Calculated properties

* Pt(CN)2 (space group Cmmm): r2SCAN net magnetization 0.00 μB per atom